DFT results

Crystal	Symmetry	Method	Width of the hyperbolic region [eV]	Average interband contribution to Im(ε) in the 800–2500 nm range
Y2B4C	Immm	r²SCAN	0.00	19
YNi4Cu	P-6m2	r²SCAN	0.00	49